First-principles data

Formula; Space group; System; Method; Remark; Relaxed W_sep (total for the two surfaces) [J/m^2]
copper (Cu); Fm-3m; cleavage along a (111) plane doped with Al at Cu sites, 6.03 Al atoms/nm² (1 per 3 primitive surface cells), charge-neutral supercell, cleaved between atomic layers 2.06 Å apart; r2SCAN+rVV10 on r2SCAN geometries; not checked against measurements; 3.44
Rh; Fm-3m; cleavage through a sheet of Ru on Rh sites in the (111) plane, 4.0 Ru per nm² or 1 per 4 primitive cells of the plane, neutral cell, cut between atomic planes 2.19 Å apart; r2SCAN+rVV10 on r2SCAN geometries; "not checked against measurements; may be of another magnetic state; r2SCAN probably overstates the clean faces' magnetism"; 5.48